With RPBE//r2SCAN+rVV10, we obtain for the etch step (*O)2SiF2 + HCl(g) → (*O)SiClF2 + *OH (HCl breaking the Si-O back bond; once the site has reacted with 1 HF) on a-SiO2 surface at a coverage of 4.1 F nm⁻² (1.45 nm² slab cell, reaction at the Si with starting bonds of 1.56 and 1.57 Å to F and 1.60 and 1.60 Å to O, of which the 1.60 Å one is cleaved) (remark: not checked against measurements; one patch of a glass that a learned potential made; one site of one small amorphous model; the surface is metastable, as it has a lower form) an E_ads = E(surface + reactant) − E(surface) − E(reactant) of 0.04 eV, a ΔE (separated reactants → product) of 0.37 eV and a reaction energy from separated reactants to product at the most favorable site found of 0.35 eV.